Simulation summary

Calculations on VGaF6 in #148 with MS2 yield a magnetization M of 0.2 μ_B/atom.